DFT results

Experimentally, Fe3Pt (Pm-3m) has an ordered moment of 2.7 μB (Cu3Au type, for Fe, 4.2 K, atomically ordered). At the LDA level, L12 Fe3Pt in Pm-3m, no. 221 shows a Fermi-surface average of vF of 2.890 10⁵ m/s, a spin polarization P close to the Fermi level of -35.36 % and a highest spin magnetic moment among all atomic sites of 2.603 Bohr magnetons.
At the LDA level, CaNiO2 in P4/mmm, no. 123 (4 GPa) (remark: doubtful) shows a Fermi-surface average of vF of 2.444 10⁵ m/s, a spin polarization P close to the Fermi level of -49.86 % and a highest spin magnetic moment among all atomic sites of 0.370 Bohr magnetons.
According to WC, Cu3Au-type PtCu3 (ε_biax = +2% in the (110) plane) (remark: doubtful) has a Fermi-surface average of vF of 5.130 10⁵ m/s.
At the PBEsol level, B2 MnPd in Pm-3m, no. 221 (remark: not the ground state; doubtful) shows a Fermi-surface average of vF of 4.894 10⁵ m/s.
According to r2SCAN, TaN in P63mc, no. 186 (remark: doubtful) has a Fermi-surface average of vF of 2.539 10⁵ m/s.
At the r2SCAN level, ZrSiC2 in Pmm2, no. 25 (remark: doubtful) shows a Fermi-surface average of vF of 6.209 10⁵ m/s.
At the r2SCAN level, Ni2CuGa in P4/mmm (remark: doubtful) shows a Fermi-surface average of vF of 4.020 10⁵ m/s.
According to PBEsol, Y2FeAu in P4/mmm, no. 123 (ε_biax = -0.75% in the (001) plane) has a Fermi-surface average of vF of 3.625 10⁵ m/s and an average in-plane stress (σxx + σyy)/2 (tensile > 0) of 0.649 GPa.